* PdPtS2 (space group I4122): TM energy of mixing from PtS and PdS in the P42/mmc structure -1.347 meV/atom